Calculations on substitutional bromine on the oxygen site (Br_{O}) in monoclinic HfO2 (energetically preferred configuration in each charge state) with DFT (r2SCAN) (remark: not checked against measurements) yield a lowest eigenvalue of the elastic dipole tensor in charge state +1, with the Fermi level at the VBM (positive for lattice expansion) of -0.6 eV, a middle eigenvalue of the elastic dipole tensor, charge state +1, EF at the valence band maximum (positive for lattice expansion) of 9.4 eV and a largest principal value of the elastic dipole tensor in charge state +1 with the Fermi level at the VBM (positive for lattice expansion) of 29.1 eV.
With HSEsol, we obtain for the complex formed by substitutional nitrogen on the oxygen site and substitutional nitrogen on the oxygen site (N_{O}–N_{O}) in wurtzite ZnO (energetically preferred configuration in each charge state) (remark: not checked against measurements) a lowest eigenvalue of the elastic dipole tensor in charge state -1, with the Fermi level at the VBM (positive for lattice expansion) of -2.1 eV, a middle eigenvalue of the elastic dipole tensor, charge state -1, EF at the valence band maximum (positive for lattice expansion) of 1.5 eV and a largest principal value of the elastic dipole tensor in charge state -1 with the Fermi level at the VBM (positive for lattice expansion) of 2.6 eV.
With DFT (r2SCAN), we obtain for substitutional fluorine on the oxygen site (F_{O}) in theta-Al2O3 (energetically preferred configuration in each charge state) (remark: not checked against measurements) a lowest eigenvalue of the elastic dipole tensor in charge state +1, with the Fermi level at the VBM (positive for lattice expansion) of 0.0 eV, a middle eigenvalue of the elastic dipole tensor, charge state +1, EF at the valence band maximum (positive for lattice expansion) of 2.5 eV and a largest principal value of the elastic dipole tensor in charge state +1 with the Fermi level at the VBM (positive for lattice expansion) of 3.1 eV.
With hybrid DFT (HSE06), we obtain for the complex formed by substitutional aluminum on the gallium site and a native oxygen interstitial (Al_{Ga}–O_{i}) in ZnGaInO4 (P2/m, #10) (cation-ordered phase, lowest-total-energy configuration at each defect charge) (remark: not checked against measurements) an algebraically smallest eigenvalue of Pij, the elastic dipole tensor, in the 0 charge state (positive if the crystal expands) of 3.2 eV, an intermediate principal elastic dipole component, charge 0 (sign convention: positive = expansive) of 3.4 eV and a largest eigenvalue of the defect force-dipole tensor at charge 0 (positive when the defect expands the lattice) of 13.2 eV.
With DFT (r2SCAN), we obtain for an interstitial vanadium atom in 2H-AlN (ground-state configuration along the migration path) (remark: depends on the cell's size; a rival form or path lies close; the supercell may bias an open shell's anisotropy; not checked against measurements) a lowest eigenvalue of the elastic dipole tensor in charge state +2, with the Fermi level at the VBM (positive for lattice expansion) of 10.7 eV, a middle eigenvalue of the elastic dipole tensor, charge state +2, EF at the valence band maximum (positive for lattice expansion) of 10.7 eV and a largest principal value of the elastic dipole tensor in charge state +2 with the Fermi level at the VBM (positive for lattice expansion) of 20.2 eV.
Calculations on the complex formed by substitutional boron on the gallium site and an interstitial hydrogen atom (B_{Ga}–H_{i}) in wurtzite GaN (energetically preferred configuration in each charge state) with hybrid DFT (HSE06) (remark: not checked against measurements) yield a lowest eigenvalue of the elastic dipole tensor in charge state +1, with the Fermi level at the VBM (positive for lattice expansion) of -13.1 eV, a middle eigenvalue of the elastic dipole tensor, charge state +1, EF at the valence band maximum (positive for lattice expansion) of -9.5 eV and a largest principal value of the elastic dipole tensor in charge state +1 with the Fermi level at the VBM (positive for lattice expansion) of 5.5 eV.
Calculations on the complex formed by substitutional silicon on the indium site and an interstitial hydrogen atom (Si_{In}–H_{i}) in bixbyite In2O3 (energetically preferred configuration in each charge state) with DD-r2SCAN (remark: not checked against measurements) yield a lowest eigenvalue of the elastic dipole tensor in charge state +2, with the Fermi level at the VBM (positive for lattice expansion) of -8.6 eV, a middle eigenvalue of the elastic dipole tensor, charge state +2, EF at the valence band maximum (positive for lattice expansion) of -6.3 eV and a largest principal value of the elastic dipole tensor in charge state +2 with the Fermi level at the VBM (positive for lattice expansion) of -1.0 eV.
Calculations on Co on Ge's site in diamond-cubic Ge (Fd-3m) (in its lowest form at each charge) with DFT (r2SCAN) yield a lowest eigenvalue of the elastic dipole tensor in charge state -1, with the Fermi level at the VBM (positive for lattice expansion) of -6.5 eV, a middle eigenvalue of the elastic dipole tensor, charge state -1, EF at the valence band maximum (positive for lattice expansion) of -0.7 eV and a largest principal value of the elastic dipole tensor in charge state -1 with the Fermi level at the VBM (positive for lattice expansion) of -0.7 eV.